Computed values

formula, symmetry, case, functional, calculated bandgap [eV]
Na4BaCS, P-6m2, -, PBEsol+SOC, 0.0
orthorhombic ordered Mg₀.₅Cd₀.₅ScV, Cmmm, "(001) biaxial strain, ε∥ = +2.4%, ε⊥ = 0", PBE, 0.0